Simulation summary

Calculations on tetragonal HfPd$_{5}$In$_{4}$ [P4/mmm, #123] with DFT-PBEsol yield a density of electronic states g(E) within roughly 0.2 eV on either side of the Fermi level of 0.361 states/eV per atom, a modulus of rigidity (Hill average) of 35.99 GPa, an isotropic Young's modulus in the Voigt–Reuss–Hill (VRH) scheme of 99.16 GPa, an elastic stiffness constant C$_{11}$ of 161.8 GPa, an elastic stiffness constant C$_{12}$ of 130.6 GPa and an elastic stiffness constant C$_{13}$ of 117.1 GPa.
With DFT-HSE06, we obtain for the (100) surface of CuAsSe2 [Pna21] (7.6 Å film) an electron affinity of 4.44 eV.